LuCu₆O₈ (#225) / r²SCAN / mean Cu spin magnetic moment including the spin polarization it induces: 0.59 μ_B
Ag3NpF8 (I4/mmm) / r²SCAN / first-neighbor distance r(Np–F): 2.23 Å / first-neighbor distance r(Ag–F): 2.48 Å